{"compound": "MgZnSnO4", "space_group": "Cm, No. 8", "method": "hybrid DFT (HSE06)", "computed electronic band gap [eV]": 3.61}
{"compound": "Co4Pt3Mn2", "space_group": "C2/m", "method": "DFT (PBEsol)", "lattice parameter along the a axis [angstrom]": 11.04, "length of lattice vector b [angstrom]": 3.647, "c-axis length [angstrom]": 5.913, "mass density [g/cm^3]": 13.68, "average distance from each atom to its closest neighbor [angstrom]": 2.513, "cell angle beta (conventional cell) [degrees]": 108.4}
{"compound": "Fe2CoPd3Ni2", "space_group": "R3m, No. 160", "method": "DFT (r2SCAN)", "magnetic moment per atom [μB per atom]": 1.29}
{"compound": "SrYGa8", "space_group": "C2/m", "method": "DFT (PBEsol)", "⟨d⟩ from the Y site to its 16 NNs [angstrom]": 3.330}
{"compound": "IrCoPb2", "space_group": "P4/mmm, No. 123", "method": "MACE-MPA-0 (machine-learned potential)", "lowest zone-center optical phonon frequency (negative if imaginary) [cm-1]": 64.01}
{"compound": "Y3Ni2MnAl3", "space_group": "P-62m, No. 189", "system": "-2.25% (0001) biaxial strain", "method": "MACE-MPA-0 (machine-learned potential)", "V/N [Å³ per atom]": 18.7}
{"compound": "TiMn2", "space_group": "Fd-3m", "system": "spins tetrahedral", "method": "DFT (PBEsol)", "lattice parameter along the a axis [angstrom]": 6.632, "mass density [g/cm^3]": 7.184, "average distance from each atom to its closest neighbor [angstrom]": 2.480}
{"compound": "MgCoIrSn", "space_group": "F-43m, No. 216", "system": "(110) plane strained biaxially by +3%, remaining dimensions unchanged", "method": "DFT (PBEsol)", "magnetic moment per atom [μB per atom]": 0.11}
{"compound": "Fe2IrAl3", "space_group": "P4/mmm, No. 123", "method": "DFT (PBEsol)", "magnetic moment per atom [μB per atom]": 0.19}
{"compound": "ordered Hf0.8Zr0.2S2", "space_group": "C2/m, No. 12", "method": "rev-vdW-DF2", "remark": "doubtful", "electron band mass [m_e]": 0.59}
{"compound": "Ni3Ga", "space_group": "I4/mmm, No. 139", "system": "-1.5% axial strain in the [110] direction", "method": "DFT (r2SCAN)", "mean Fermi velocity ⟨v_F⟩ [10⁵ m/s]": 1.871, "ΔE vs. the undeformed cell [meV per atom]": 1.380, "applied uniaxial stress (σ > 0 for tension) [GPa]": -2.360}
{"compound": "Ca2ZnCuO4", "space_group": "Cmmm, No. 65", "method": "DFT (PBEsol)", "reflectance at 589 nm [%]": 22.15, "real part of the complex refractive index at 589 nm": 1.784, "optical constant k at λ = 589 nm": 1.190, "real part of the complex refractive index at 193 nm": 1.916, "optical constant k at λ = 193 nm": 0.661}